First-principles data

The band of the antisymmetric C-H stretch of CH2 bonded to C and N (2 modes per cell) at the reacting site after the step O-H* + Hf(NEtMe)4 → O-Hf(NEtMe)3* + HNEtMe on (2×1)-reconstructed Ge(100) surface with each dimer capped by one OH and one H and all OH on the same side of the row (1.3 nm² supercell) was studied in DFT-PBEsol (remark: the product may have lower forms), where its ⟨d⟩ of the stretching bonds equals 1.115 Å. The band of the Zr-Cl stretch of Cl bonded to Zr (mixed with the skeletal bend at Hf bonded to five O; one mode per cell) at the reacting site after the step Hf-O-H* + ZrCl4 → Hf-O-ZrCl3* + HCl (earlier: HfCl4 binds at O-H and loses Cl as HCl, then H2O replaces the grafted group's Cl with OH, releasing HCl (three times)) on α-cristobalite SiO2(101) surface with 4.9 single silanol groups per nm² (1.6 nm² supercell) was studied in rev-vdW-DF2 (remark: the product may have lower forms), where its ⟨d⟩ of the stretching bonds equals 2.434 Å. The band of the O-H stretch of OH bonded to two Al (the higher in wavenumber of 2 such; 2 modes per cell) at the reacting site before the step O-H* + Hf(OMe)4 → O-Hf(OMe)3* + MeOH on α-Al2O3(0001) (hydroxylated, bridging OH: 15.3 nm⁻²) (1.4 nm² supercell) was studied in rev-vdW-DF2, where its ⟨d⟩ of the stretching bonds equals 0.968 Å. Within r²SCAN+rVV10, the band of the O-H stretch of hydrogen-bonded OH2 bonded to Ga (the 2nd highest in wavenumber of 5 such; one mode per cell) on OH/H2O-terminated GaN(0001) (3:1 ratio, all surface Ga atoms capped) (1.0 nm² supercell) (remark: the slab has an unscreened polarization field) is found to have a ⟨d⟩ of the stretching bonds of 1.007 Å, a bond-projected interatomic force constant in Cartesian coordinates of 31.5 eV/Å² and a d(H···O) of 1.71 Å. Within rev-vdW-DF2, the band of the Ge-B stretch of BH2 bonded to Ge and Si (mixed with the bend of SiH bonded to B and two Si; one mode per cell) at the reacting site after the step BH3(g) → BH2* + H* (at the two atoms of one dimer (bare Si and bare Ge)) on otherwise H-covered Si(001)-2×1 (2.4 nm² cell) (remark: the product may have lower forms) is found to have a ⟨d⟩ of the stretching bonds of 2.004 Å. Within rev-vdW-DF2, the band of the symmetric N-H stretch of weakly hydrogen-bonded NH2 bonded to Si (one mode per cell) at the reacting site after the step N-H* + SiMe2(NMe2)2 → N-SiMe2(NMe2)* + HNMe2 on NH2/NH-terminated β-Si3N4(0001) (6.0 NH2 nm⁻², 6.0 NH nm⁻²) (1.5 nm² supercell) (remark: the product may have lower forms) is found to have a ⟨d⟩ of the stretching bonds of 1.023 Å. The band of the symmetric Si-C stretch of CH3 bonded to Si (one mode per cell) at the reacting site after the step Si-H* + SiMe3(NMe2) → Si-SiMe3* + HNMe2 on H-passivated Si0.5Ge0.5(100)-2×1 surface with one H atom per dimer atom (1.2 nm² supercell) was studied in rev-vdW-DF2 (remark: one random arrangement of the alloy; the product may have lower forms), where its ⟨d⟩ of the stretching bonds equals 1.885 Å. Within r²SCAN+rVV10, the band of the symmetric C-O stretch of O bonded to C and Hf (mixed with the C-C stretch of C bonded to C and two O; skeletal bend at C bonded to C and two O; one mode per cell) at the reacting site after the step OH* + CF3COOH → O2CCF3* + H2O on hydroxylated (-111) surface of monoclinic HfO2 with 2.3 terminal OH/nm² and 2.3 bridging OH/nm² (1.3 nm² supercell) (remark: the product may have lower forms) is found to have a ⟨d⟩ of the stretching bonds of 1.259 Å, a bond-projected interatomic force constant in Cartesian coordinates of 45.4 eV/Å² and a weight of the assigned motion in the band of 43 %.